| Compound | Symmetry | System | Method | Remark | Result |
|---|---|---|---|---|---|
| ZrW2SSe5 | Cm | - | r2SCAN+rVV10 | doubtful | DOS within ~0.2 eV of E$_{F}$ 0.242 states/eV per atom |
| cubic tetranickel nitride | - | -1.2% biaxial strain in the (001) plane | optB88-vdW+SOC | - | DOS within ~0.2 eV of E$_{F}$ 1.563 states/eV per atom; maximum local spin moment 0.596 Bohr magnetons; maximum absolute local orbital moment 0.087 Bohr magnetons |